DFT results

Crystal & System & Theory & Remark & Result \\
\hline
low-cristobalite SiO₂(101) (single-silanol coverage: 4.9 nm⁻²) & band of the bend of OH bonded to Si (mixed with the Si-O stretch of OH bonded to Si; motion of the slab's own bonds; 4 modes per cell) at the reacting site before the step O-H* + SiMe2(NMe2)2 → O-SiMe(NMe2)2* + CH4, slab model with a cell area of 1.6 nm² & r2SCAN+rVV10 & such values missed their lab check in r2SCAN+rVV10 & harmonic band position averaged over modes with intensities as weights 959 1/cm; harmonic frequency with H replaced by D 733 1/cm \\
otherwise hydrogen-terminated Si(110) surface & band of the bend of H bonded to two Si (one mode per cell) at the reacting site after the step SiH3* → SiH* + H2(g) (at two bonded surface atoms (Si-SiH3 and Si-H)), slab model with a cell area of 1.3 nm² & rev-vdW-DF2 & the product may have lower forms & harmonic frequency ω 650 1/cm \\